{"formula": "SrCaBeP2", "sg": "Cmc2_1, no. 36", "xc": "PET-MAD-S 1.6 (machine-learned potential)", "polycrystalline shear modulus in the Voigt-Reuss-Hill approximation [GPa]": 36.19, "isotropic Young's modulus in the Voigt–Reuss–Hill (VRH) scheme [GPa]": 89.62, "ν_VRH": 0.238, "longitudinal wave speed cL in a polycrystal [km/s]": 5.901, "aggregate shear-wave velocity VS [km/s]": 3.459, "Debye temperature from elastic constants [K]": 408.6}
{"formula": "Mg2PbHgTe4", "sg": "P3m1, no. 156", "xc": "r2SCAN+rVV10", "formation energy [eV atom⁻¹]": -0.6}